Simulation summary

The (11-20) surface of GaAl2As2Sb (space group P3m1) (4.1 Å film) was studied in DFT-HSE06, where its calculated Eg^dir equals 2.453 eV. Within DFT (LDA), HfZrSn2S8 (space group Pm) is found to have a calculated Eg^dir of 1.038 eV.